Computed values

## fourfold vacancy beside Sc in HfO2 at Δμ(O) = −1 eV
HSE06 results
thermal depth of the first trapped electron: 2.09 eV
E_rel (first electron): 1.26 eV
effective Hubbard U of the defect: 0.435 eV